Calculated properties

Formula & Space group & Functional & Result \\
\hline
Sc$_2$InS & R$\bar{3}$m, No. 166 & MACE-MPA-0 (machine-learned potential) & E$_{form}$ -1.17 eV atom⁻¹ \\
Ga$_2$Al$_2$NP$_3$ & P3m1, No. 156 & GFN1-xTB (tight binding) & incompressibility 73 GPa \\